First-principles data

compound & system & method & remark & spectral absorptance of the suspended film at a wavelength of 589 nm [%] & spectral absorptance of the suspended film at a wavelength of 193 nm [%] \\
\hline
Mo2S2SeTe & nanosheet, in-plane εxx = εyy = +2.4% & PBEsol & doubtful: two programs disagree under PBEsol & 10.76 & 8.246 \\